{"compound": "Zn single atom on defective free-standing 1H-WS₂ monolayer with a seven-atom vacancy (1 W + its 6 S neighbours)", "method": "rev-vdW-DF2 on r2SCAN+rVV10 geometries", "remark": "the same calculation in r2SCAN+rVV10 missed its lab check; the empty opening is metastable", "binding energy at the most stable site, relative to the free atom (positive = bound) [eV]": 3.77, "energy relative to an adatom on the pristine sheet at its deepest site [eV]": -3.63}
{"compound": "AlCl3 adsorbed on fluorinated rutile SnO2(110), with 4.7 terminal F and 4.7 bridging F per nm²", "system": "coverage 0.78 per nm², intact", "method": "rev-vdW-DF2//r2SCAN+rVV10", "remark": "not checked against measurements; the gap nearly closes, so it's sensitive to the cell and method; depends on the slab's thickness; counts from the monomer, though the vapour can be largely dimers; at best metastable, as a reacted form is lower in r2SCAN+rVV10", "E_slab+ads − E_slab − E_ads,free [eV]": -1.12}
{"compound": "fluorinated α-Al2O3(0001), with 15.3 bridging F per nm²", "system": "etch step *AlF3 + HF(g) → *AlF3-F + H (on 1 O) (HF splitting its H-F bond), 1.37 nm² cell", "method": "transition-state theory on rev-vdW-DF2//r2SCAN+rVV10", "remark": "not checked against measurements; a lower path may exist; a surface atom is also pulled from its site", "log10 of the forward rate per vacant site (s⁻¹) from the gas at a reactant partial pressure of 1 Torr and 25 °C": -60.5, "log10 of the forward rate per vacant site (s⁻¹) from the gas at a reactant partial pressure of 1 Torr and 250 °C": -33.4, "log10 of the forward rate per vacant site (s⁻¹) from the gas at a reactant partial pressure of 1 Torr and 600 °C": -18.9, "decadic logarithm of the barrier-crossing rate constant in s⁻¹ from the adsorbed state at 25 °C": -53.6}
{"compound": "gas-phase DEA channel BCl₂(PH₃) + e⁻ → BCl₂⁻ + PH₃", "method": "CCSD(T)//ωB97X-D3(BJ)", "remark": "not checked against measurements", "minimum energy thermochemically required for the reaction at 0 K [eV]": -0.64}
{"compound": "low-density amorphous InGaZnO₄ (mass density 5.53 g/cm³) containing an H_i defect", "system": "E_F − E_CBM = 0, Δμ = 0 with respect to ½H₂", "method": "HSE06 (relaxed in HSE06)", "remark": "a learned potential made the glass; the activation energy is too high, to judge by measurements", "standard deviation over samples of the lowest formation energy plus long-range migration barrier, charge +1 [eV]": 0.10}
{"compound": "rhombohedral Al₅Mo", "space_group": "R3̄c", "system": "Mo vacancy defect", "method": "RPBE + dilute-defect thermodynamics with r2SCAN vibrations", "remark": "the same calculation in r2SCAN missed its lab check on diffusion in compounds", "log10 of the equilibrium defect concentration per lattice site at 400 °C in the stoichiometric crystal": -7.7, "log10 c_eq (per lattice site) at 400 °C, Al-rich by 0.2 at.%": -4.8, "log10 c_eq (per lattice site) at 400 °C, Mo-rich by 0.2 at.%": -17.6}
{"compound": "neutral Zn atom interacting with a neutral Tc atom in vacuum", "system": "lowest electronic state found, positive when Tc carries the partial positive charge", "method": "scalar-relativistic r2SCAN", "dipole moment with the atoms 2.2 Å apart [D]": 0.45, "dipole moment with the atoms 2.4 Å apart [D]": 0.37}
{"compound": "bond cleavage in isolated IrI(CO)₃⁻ giving IrI(CO)₂⁻ + CO", "method": "ωB97M-V//ωB97X-D3(BJ)", "remark": "not checked against measurements", "E_diss at 0 K [eV]": 1.08}
{"compound": "Ir", "space_group": "Fm-3m", "system": "free-standing 1.16 nm thick (100) film, 6 atomic layers, with 6.7 N atoms/nm² adsorbed in an ordered layer on the top face, 300 K, current along [011]", "method": "r²SCAN", "remark": "not checked against measurements; the adsorbed layer is unstable against desorbing as molecules", "G_ball/W [G₀/nm]": 18.6, "specific ballistic conductance G_b/A [×10¹⁵ S/m²]": 1.24, "bulk-normalized ballistic conductance per area": 0.620, "bulk-normalized conductivity (CRTA, same τ as bulk)": 0.407, "ballistic conductance ratio G/G_clean (same crystallographic direction)": 0.734}
{"compound": "SiF₂ adsorbed on Si-terminated PtSi(011) (axes b < a < c)", "method": "optB88-vdW//rev-vdW-DF2", "remark": "the same calculation in rev-vdW-DF2 missed its lab check", "chemisorption or physisorption energy (negative if bound) [eV]": -1.90, "formation energy E_f with respect to gaseous HF, SiH₄ and H₂ [eV]": -3.09}
{"compound": "In-Ga-Zn oxide (amorphous, 2:1:2 metal atomic ratio)", "system": "O atom (bonded to 4 In at 2.08 to 2.46 Å), defect-free quenched configuration #1", "method": "HSE06 on r2SCAN geometries", "remark": "such values missed their lab check; a learned potential made the glass", "oxygen-17 quadrupolar coupling C_Q [MHz]": -3.53}
{"compound": "gaseous Hf(MeCp)Me", "system": "name: methyl(methylcyclopentadienyl)hafnium", "method": "ωB97X-D3(BJ)", "E_ZPE [eV]": 3.951}